Simulation summary

At the ωB97X-D3(BJ) level, the transition state of the gas-phase oxidative addition Mo(EtCp)2 + CH3CH2I → Mo(C2H5)(EtCp)2I (singlet PES) shows a bond-breaking C···I distance of 2.44 Å, a Mayer bond order of the scissile carbon–iodine bond of 0.75, a r_Mo–C (forming bond) of 2.29 Å, a MBO(Mo···C) for the bond being formed of 0.64, a r_Mo–I (forming bond) of 4.16 Å and a MBO(Mo···I) for the bond being formed of 0.16.